First-principles data

## amorphous Si0.63B0.24Al0.13O0.51N0.87
r²SCAN results
remark: a learned potential made the glass
zero-frequency dielectric constant: 6.75

## amorphous Si64Ca36 oxide
r²SCAN with HSE06's shift results
remark: a learned potential made the glass
theoretical Tauc optical gap: 6.52 eV
refractive index at 633 nm: 1.586

## amorphous As33Se67 (at.%)
r²SCAN with HSE06's shift results
remark: a learned potential made the glass
refractive index at 1550 nm: 2.791

## amorphous Si48Te52 (at.%)
r²SCAN+rVV10 results
remark: a learned potential made the glass
mass per unit volume: 4.101 g/cm^3
modulus of elasticity: 25.7 GPa
average coordination number: 2.97
average bond distance: 2.490 angstrom
formation energy: 0.0539 eV per atom

## amorphous Zr0.64Si0.2Hf0.16O1.58N0.28
r²SCAN results
remark: a learned potential made the glass
zero-frequency dielectric constant: 19.0

## amorphous Si0.6Al0.4O1.14N0.44
r²SCAN results
remark: a learned potential made the glass
zero-frequency dielectric constant: 6.85

## amorphous Hf0.91La0.09O1.35N0.4
r²SCAN+rVV10 results
remark: a learned potential made the glass
mass per unit volume: 9.502 g/cm^3
modulus of elasticity: 142 GPa
⟨CN_cation⟩: 6.28
average bond distance: 2.171 angstrom
formation energy: -3.25 eV per atom

## amorphous Ge30As10Te60
r²SCAN with HSE06's shift results
remark: a learned potential made the glass
refractive index at 1550 nm: 4.388